{"formula": "MgB₇", "sg": "Imma, orthorhombic", "case": "at 600 K", "xc": "r2SCAN", "lattice component of thermal conductivity (κ_l) [W/mK]": 5.8, "κ_lat without phonon-isotope scattering [W/mK]": 6.3, "κ_L at 100 nm grain size [W/mK]": 5.3, "phonon thermal diffusivity D_ph [mm²/s]": 1.4, "ρc_v [MJ/(m³ K)]": 4.27, "anharmonic phonon linewidth as a percentage of phonon frequency (weighted by heat capacity)": 1.6}
{"formula": "ZnAlPS", "sg": "R3m", "case": "at 600 K", "xc": "r2SCAN", "κ_L,a [W/mK]": 10, "b-direction phonon thermal conductivity k_ph [W/mK]": 10, "c-axis lattice thermal conductivity [W/mK]": 8.5}
{"formula": "Mg₂Mn(PO₄)₂", "sg": "P2₁/c, monoclinic", "case": "at 600 K", "xc": "r2SCAN+U", "κ_L,a [W/mK]": 3.1, "b-direction phonon thermal conductivity k_ph [W/mK]": 2.5, "c-axis lattice thermal conductivity [W/mK]": 3.1}
{"formula": "CaScO(BO₃)", "sg": "Pnma, orthorhombic", "case": "at 300 K", "xc": "r2SCAN", "lattice component of thermal conductivity (κ_l) [W/mK]": 3.2, "κ_lat without phonon-isotope scattering [W/mK]": 3.3, "κ_L at 100 nm grain size [W/mK]": 2.6, "phonon thermal diffusivity D_ph [mm²/s]": 1.3, "ρc_v [MJ/(m³ K)]": 2.45, "anharmonic phonon linewidth as a percentage of phonon frequency (weighted by heat capacity)": 4.8}
{"formula": "LaSiP3", "sg": "P21/c", "case": "at 300 K", "xc": "r2SCAN", "lattice component of thermal conductivity (κ_l) [W/mK]": 4.2, "κ_lat without phonon-isotope scattering [W/mK]": 4.2, "κ_L at 100 nm grain size [W/mK]": 2.5, "phonon thermal diffusivity D_ph [mm²/s]": 2.6, "ρc_v [MJ/(m³ K)]": 1.61, "anharmonic phonon linewidth as a percentage of phonon frequency (weighted by heat capacity)": 1.0}
{"formula": "Ba₂B₂O₅", "sg": "P-1, triclinic", "case": "at 300 K", "xc": "r2SCAN", "lattice component of thermal conductivity (κ_l) [W/mK]": 1.4, "κ_lat without phonon-isotope scattering [W/mK]": 1.4, "κ_L at 100 nm grain size [W/mK]": 1.2, "phonon thermal diffusivity D_ph [mm²/s]": 0.80, "ρc_v [MJ/(m³ K)]": 1.78, "anharmonic phonon linewidth as a percentage of phonon frequency (weighted by heat capacity)": 5.9}
{"formula": "Mg₂Ga₂Se₅", "sg": "P-3m1, trigonal", "case": "at 600 K", "xc": "r2SCAN+rVV10", "lattice component of thermal conductivity (κ_l) [W/mK]": 2.5, "κ_lat without phonon-isotope scattering [W/mK]": 2.6, "κ_L at 100 nm grain size [W/mK]": 2.0, "phonon thermal diffusivity D_ph [mm²/s]": 1.4, "ρc_v [MJ/(m³ K)]": 1.76, "anharmonic phonon linewidth as a percentage of phonon frequency (weighted by heat capacity)": 4.9}
{"formula": "Sb2Te2S", "sg": "R-3m", "case": "at 300 K", "xc": "r2SCAN+rVV10", "κ_L,a [W/mK]": 2.1, "b-direction phonon thermal conductivity k_ph [W/mK]": 2.1, "c-axis lattice thermal conductivity [W/mK]": 0.55}
{"formula": "CaZnP", "sg": "C2/m, monoclinic", "case": "at 300 K", "xc": "r2SCAN", "lattice component of thermal conductivity (κ_l) [W/mK]": 5.1, "κ_lat without phonon-isotope scattering [W/mK]": 5.2, "κ_L at 100 nm grain size [W/mK]": 3.4, "phonon thermal diffusivity D_ph [mm²/s]": 2.8, "ρc_v [MJ/(m³ K)]": 1.82, "anharmonic phonon linewidth as a percentage of phonon frequency (weighted by heat capacity)": 1.8}
{"formula": "Sr3Ca5Te8", "sg": "R-3m", "case": "at 300 K", "xc": "r2SCAN+rVV10", "κ_L,a [W/mK]": 5.4, "b-direction phonon thermal conductivity k_ph [W/mK]": 5.4, "c-axis lattice thermal conductivity [W/mK]": 6.4}
{"formula": "Cu₂S", "sg": "P4₃2₁2, tetragonal", "case": "at 300 K", "xc": "r2SCAN", "κ_L,a [W/mK]": 1.2, "b-direction phonon thermal conductivity k_ph [W/mK]": 1.2, "c-axis lattice thermal conductivity [W/mK]": 0.90, "measured": "Cu2S (phase not stated): thermal conductivity 0.00418 W/(cm K) (293.2 K, electrical conductivity 370 S/cm), thermal conductivity 0.00418 W/(cm K) (293.2 K)"}
{"formula": "ZnSeO3", "sg": "Pbca", "case": "at 300 K", "xc": "r2SCAN", "κ_L,a [W/mK]": 3.2, "b-direction phonon thermal conductivity k_ph [W/mK]": 2.3, "c-axis lattice thermal conductivity [W/mK]": 1.9}